Compound	Space group	Case	Method	Remark	Result
clean Ru(0001) surface	-	C atom (in CH3; bonded to 3 H, and to 3 Ru of the surface) of the adsorbed product of the step OMe* → O* + CH3* (earlier: OMe is adsorbed alone), coverage 0.99 per nm²	RPBE ΔSCF on r2SCAN+rVV10 geometries	not checked against measurements; the product may have lower forms	core-level C 1s binding-energy shift (relative to C bonded to 3 H and O in gaseous MeOH, after adding the adsorbate-free surface's work function) -3.38 eV
a-SiO$_2$ with a surface OH coverage of 4.1 per nm²	-	Mo(C6H6)2 adsorbed on a full inhibitor layer of bis(dimethylamino)dimethylsilane (bound by SiMe2(NMe2)2 + H* → SiC4H12N* + C2H7N; 2.1 per nm²), 1.45 nm² cell, gas at 10 Pa	transition-state theory on ωB97M-V//r2SCAN+rVV10	not checked against measurements; a structure isn't fully relaxed; one patch of a glass that a learned potential made; the slab has a lower form; with estimated vibrations	lg θ$_{eq}$ for molecular adsorption at 250 °C, with no reactions considered -5.4
gas-phase reaction Al(CH3CH(CH2)CH3)2(iPr-amd) → Al(CH3CH(CH2)CH3)(iPr-amd) + CH3CH(CH2)CH3	-	iPr-amd: N,N'-diisopropylacetamidinate	r2SCAN-D4//PBE0-D3(BJ)	not checked against measurements	enthalpy change for the reaction at 298 K 312.7 kJ/mol
gaseous HMe-amd	-	name: N,N'-dimethylacetamidine	ωB97M-V//ωB97X-D3(BJ)	-	cation energy change on optimisation from the neutral molecule's geometry -0.38 eV
C-type La$_2$O$_3$	-	Li$_{\mathrm{i}}$	DFT-HSE06	a lower state may be missing; this method missed its lab check	most positive thermodynamically stable charge state 1 e; lowest charge state that is stable 0.00 e
clean Si(001)-(2×1) under +3.0% biaxial strain	-	reaction SiH2Cl2(g) → SiH2Cl* + Cl* (dissociative adsorption; the two halves go to facing atoms of two dimer rows) at whichever two nearby dimer atoms give the lowest path (bare Si and bare Si), 2.51 nm² cell	r2SCAN+rVV10	not checked against measurements; a bare dimer is flat rather than buckled in some state; on this stretched face a flat dimer may be lower; the surface has already gained unpaired spins	adsorption energy before reaction, E(adsorbed) − E(separated) -0.46 eV
F⁻-mediated hydrolysis of the Si–O linkage in the SiO$_2$ model compound Si(OSiH$_3$)$_2$(OH)-OSiH$_3$ under aqueous conditions	-	3 further explicit waters, etchant at 1 mol/L, associative path	PBE0-D3(BJ)/SMD//B3LYP-D4	this method missed its lab check	Gibbs energy change ΔG for forming the prereaction complex from the separated reactants at 25 °C 19.3 kJ/mol; G$_{rel}$ of the 1st TS (forming Si–O bond, 25 °C, zero at separated reactants) 61.4 kJ/mol; Gibbs free energy of the first intermediate (adduct) relative to the separated reactants at 25 °C 55.6 kJ/mol; Gibbs free energy change from the isolated reactants to the second transition state (involving 2 H transfers) at 25 °C 66.1 kJ/mol; G(INT2, adduct) − G(separated reactants) at 25 °C 59.0 kJ/mol; Gibbs energy of the third reaction intermediate (adduct) minus the summed Gibbs energies of the individual reactants at 25 °C 66.8 kJ/mol
clean Mo(110) surface	-	Cl atom (in Cl3Si; bonded to Si, and to Mo of the surface) of the adsorbed product of the step SiCl4 → SiCl3* + Cl*, coverage 0.89 per nm²	r2SCAN ΔSCF on r2SCAN+rVV10 geometries	its lab check passed, but had no case like this; the product may have lower forms	Cl 2p3/2 binding energy (referenced to the Fermi level, calibrated to one measured line) 199.37 eV
clean (0001) surface of β-Si$_3$N$_4$	-	In atom (bonded to 2 C, and to N of the surface) of intact adsorbed InMe3, coverage 0.67 per nm²	PBEsol ΔSCF on r2SCAN+rVV10 geometries	its lab check passed, but had no case like this; the surface is metastable, as it has a lower form; partly dissociated, with a bond stretched by over 18%; its calibration, in a metal, may not carry over; at best metastable, as a reacted form is lower	BE(In 3d5/2) relative to E$_{vac}$ of the surface prior to adsorption (single-line experimental calibration) 450.83 eV
*SiH$_2$I$_2$ → *SiHI$_2$ + *H on CoSi$_2$(111) (Si-terminated)	-	-	rev-vdW-DF2	the saddle is mainly another motion than the bond's breaking	stretched Si-H bond length in the TS geometry (bond breaking) 1.52 Å; ν‡ (magnitude of the imaginary frequency, fixed slab) 18 1/cm; net charge on the adsorbate at the saddle point (Bader partitioning) -0.03 e; zero-point vibrational energy correction to the forward reaction barrier -0.03 eV
rutile SnO$_2$	P4$_2$/mnm, No. 136	Ta$_{\mathrm{Sn}}$, charge +1, atom: O with 1 Ta at 2.00 Å and 2 Sn at 2.11 to 2.12 Å, 2.0 Å from the defect	r2SCAN ΔSCF	such values missed their lab check	O 1s core-level shift (CLS) referenced to the ideal bulk crystal 0.54 eV; initial-state component of the oxygen 1s XPS chemical shift, referenced to the defect-free host 0.66 eV; final-state term of the O 1s CLS (referenced to the defect-free bulk) -0.12 eV
clean Si(001)-(2×1) with one As substituted at the closest like top-layer site that is not bonded to the reaction site	-	reaction PH3(g) → PH2* + H* (dissociative adsorption) at the two atoms of one dimer (bare Si and bare Si), 2.36 nm² cell	transition-state theory on rev-vdW-DF2//r2SCAN+rVV10	r2SCAN+rVV10 missed its lab check on barriers	common logarithm of the barrier-crossing frequency per free site, in s⁻¹, from the gas at 1 Torr and 600 °C 4.5; common logarithm of the barrier-crossing frequency per free site, in s⁻¹, from the gas at 1 Torr and 800 °C 4.1; common logarithm of the barrier-crossing frequency per free site, in s⁻¹, from the gas at 1 Torr and 1000 °C 4.0
amorphous InGaZnO$_4$ cooled from the melt at 3 K/ps	-	Zn atom (bonded to 4 O; 2.95 Å from the defect) at an O vacancy holding one H (charge +1; as H on metal; the missing O was bonded to 1 In, 1 Ga and 2 Zn; nearest metals Zn at 1.8 Å, In at 2.2 Å, Zn at 2.3 Å, Zn at 3.0 Å and Ga at 3.1 Å)	DFT-r2SCAN	such values missed their lab check; a learned potential made the glass	nuclear quadrupole coupling constant C_Q of ⁶⁷Zn -18.4 MHz; quadrupolar asymmetry 0.33
TiO$_2$ anatase	-	(001) film at -2% biaxial strain, space group I41/amd	DFT-PBEsol	not checked against measurements	ω$_{min}$ of the optical phonons at Γ (24-atom cell, nonanalytic term excluded) 56 1/cm; highest optical phonon frequency at q = 0 (24-atom cell, no non-analytical correction) 840 1/cm
reaction Cu(acac)2* → Cu(acac)* + acac* on Al-terminated θ-CuAl2(001) precovered with 5.5 C2H5 per nm²	-	1.83 nm² cell, acac: acetylacetonate	RPBE//rev-vdW-DF2	the surface itself rearranges; it may split as it lands; the layer rearranges into a higher form than its reference, and a lower one may exist; getting through the layer probably has a higher barrier; the reactant is unbound in this method, so this means little	forward activation barrier from the adsorbed reactant 2.82 eV
gaseous CH3I	-	10 Pa in 100 Pa of N2	unimolecular rate theory on ωB97M(2)//PBE0-D3(BJ)	the same calculation in ωB97M-V missed its lab check on main-group rates	upper bound on the total one-step unimolecular decomposition rate constant, as log10(k/s⁻¹), at 100 °C -20.6; upper bound on the total one-step unimolecular decomposition rate constant, as log10(k/s⁻¹), at 200 °C -13.9; upper bound on the total one-step unimolecular decomposition rate constant, as log10(k/s⁻¹), at 300 °C -9.5; upper bound on the total one-step unimolecular decomposition rate constant, as log10(k/s⁻¹), at 400 °C -6.4; temperature at which the upper bound on the total single-step unimolecular decomposition rate constant reaches 0.01 s⁻¹ 635 °C
a-InGaO (In:Ga = 1:2)	-	O atom (bonded to 3 In and 1 Ga; 3.49 Å from the defect) at interstitial H (charge -1; as a hydroxyl; nearest metals Ga at 2.3 Å, Ga at 2.6 Å, Ga at 2.7 Å, In at 2.8 Å and Ga at 3.1 Å)	HSE06 on r2SCAN geometries	such values missed their lab check; a learned potential made the glass; metals trap two of the electrons, and in HSE06 such forms are almost never as stable as charge +1; includes a lasting rearrangement of the glass	¹⁷O quadrupolar coupling constant C_Q 2.76 MHz
aqueous cleavage of the Si-O bond of Si(OSiH3)3-OH (a cluster model of SiO2) by OH⁻	-	3 further explicit waters, etchant at 1 mol/L, associative path	ωB97M-V/SMD//B3LYP-D4	this method missed its lab check; the change with temperature is unreliable	ΔG‡(80 °C, largest rise from reactants or any earlier minimum) 74.0 kJ/mol; log10 of the per-bond transition state theory rate in s⁻¹ at 80 °C in 1 M etchant 1.9
alpha-TeO$_2$	P4$_1$2$_1$2, No. 92	Cu$_{\mathrm{i}}$	DFT-HSE06	-	distance between Cu and its nearest neighbor O in the +2 charge state 1.87 Å; distance between Cu and its nearest neighbor O in the +1 charge state 2.04 Å; distance between Cu and its nearest neighbor O in the -1 charge state 2.04 Å
IrAl	Pm$\bar{3}$m, No. 221	unsupported nanowire of diameter 0.59 nm with its axis along [100], made, 6 atoms per repeat, as Al3Ir3, 300 K, current along the wire	PBEsol on rescaled r2SCAN geometries	not checked against measurements; functionals differ widely on its moments; its moments gain little, and may vanish with more k-points	ballistic conductance at E − E$_F$ = -0.2 eV 3.83 G₀; ballistic conductance at E − E$_F$ = -0.1 eV 4.70 G₀; ballistic conductance at E − E$_F$ = +0.1 eV 4.64 G₀; ballistic conductance at E − E$_F$ = +0.2 eV 3.47 G₀
β-ZrF4(100)	-	reaction Zr(acac)2* + F* + Sn(acac)2(g) → Zr(acac)3* + SnF(acac)(g) at a top Zr atom (originally bonded to 6 F), 1.54 nm² cell	HSE06-D3(BJ)//r2SCAN+rVV10	not checked against measurements; a state may be metastable; crowded by its periodic images	ligand uptake energy (negative = exothermic) 0.11 eV
Al_N substitutional defect in the TiN(001)/m-HfO$_2$(010)/TiN(001) heterostructure with 3.7 O/nm² in excess	-	2.4 Å from the electrode's outer plane at interface 1, at a site bonded to 5 Ti, 9.4×10¹³ per cm²	LAK	one site in one model; the defect moves or rebonds away from this site	Bader effective charge of the Al atom (negative = electrons gained) 2.56 e
Sc$_3$GaC	Pm$\bar{3}$m, No. 221	r2SCAN structure	DFT-PBEsol	its Fermi surface is small, so slight doping could change this greatly	ρλ at constant λ 267 ×10⁻¹⁶ Ω m²
acetone adsorbed on diamond(100)-(2×1), with one H on each dimer atom	-	coverage 0.99 per nm², intact	r2SCAN+rVV10	-	slab deformation energy 0.00 eV; energy cost of distorting the adsorbate from its free geometry to its adsorbed geometry 0.00 eV; interaction energy of the strained adsorbate and surface in the distortion/interaction analysis -0.33 eV; ΔE$_c$,nl on adsorption (nonlocal dispersion term) -0.24 eV
NiSi$_2$	Fm$\bar{3}$m, No. 225	fluorite-type structure	DFT-r2SCAN	-	Bader charge of Si (on the site beside 4 Ni and 6 Si) 0.51 e; Bader charge of Ni (on the site beside 8 Si) -1.02 e
near-interface Ge dangling bond with two Si and one Ge back-bonds at SiO$_2$ on strain-relaxed Si$_{0.75}$Ge$_{0.25}$(001)	-	1.4 Å into the Si0.75Ge0.25 from interface 1	DFT-r2SCAN	one site in one model; shallow levels aren't counted	energetically favoured charge state with E$_F$ at the top of the Si$_{0.75}$Ge$_{0.25}$ valence band 0.00 e; equilibrium charge state with E$_F$ at the conduction band edge of Si$_{0.75}$Ge$_{0.25}$ -1 e
(benzene)(1,3-cyclohexadiene)ruthenium adsorbed on amorphous Al2O3 with 7.2 OH per nm²	-	coverage 0.90 per nm², intact	r2SCAN+rVV10	one small patch, and a learned potential made the glass; the surface is metastable, as it has a lower form	q$_{ads}$ (Bader, net) 0.03 e; vacuum-level change caused by the adsorbate -0.22 eV
O interstitial in 3:2:1 (In:Ga:Zn) amorphous In-Ga-Zn oxide	-	at a site where it rests at charge 0 as a peroxide ion, with O bonded to In at 2.15 Å, Zn at 2.17 Å, In at 2.55 Å, and O bonded to Ga at 1.88 Å, Zn at 2.19 Å, Fermi level at the conduction band minimum, against ½O2	DFT-HSE06	a learned potential made the glass; not checked against measurements, and a related check on crystals missed; a single hole may be bound too weakly; one site in one model	E$_f$ (q = -1) 0.37 eV
NiAl(110)/SiO$_2$(0001) coincidence interface (α-quartz, O-terminated), S on Ni site	-	one solute atom per 1.74 nm², matched at 15:8 surface cells, rotated by 30°, SiO2 strained by 2.9% and 0.8%	DFT-r2SCAN	not checked against measurements; an idealized interface, with no sites tried inside the SiO2; the partner has distorted; the solute relaxes over 1 Å off that site	segregation energy at the most stable site, relative to a substitutional site in bulk NiAl (negative = favorable segregation) -3.98 eV
H interstitial in 1:1:2 (In:Ga:Zn) amorphous In-Ga-Zn oxide	-	162-atom sample no. 8, Fermi level at the conduction band minimum, against ½H2	HSE06 (relaxed in HSE06)	a learned potential made the glass; not checked against measurements; includes a lasting rearrangement of the glass	formation energy of a hydroxyl with two nearby trapped electrons at the most stable site in charge state -1 -0.25 eV
wurtzite AlN doped with 16.7% In on the cation sites	-	(0001) film at +2% biaxial strain, one quasi-random Al40In8N48 cell, lowest unconstrained path found for polarization reversal in 48 formula units	DFT (LDA)	not checked against measurements	energy barrier for polarization reversal 85.3 meV per formula unit
gaseous CrCl2	-	name: chromium dichloride	ωB97X-D3(BJ)	-	harmonic wave number ν̃ of vibration 1 of 3 in order of increasing energy 59 1/cm; harmonic wave number ν̃ of vibration 2 of 3 in order of increasing energy 365 1/cm; harmonic wave number ν̃ of vibration 3 of 3 in order of increasing energy 488 1/cm